ordered GaSe0.5S0.5 (space group P-3m1) / r²SCAN+rVV10 / splitting of the top two valence bands 0.78 eV
C8H4N2O2 (space group P2_1/c) / r²SCAN+rVV10 / number of electrons in occupied 2p states per N atom 3.6 / mean energy of the filled nitrogen 2p states measured from the valence band edge -3.94 eV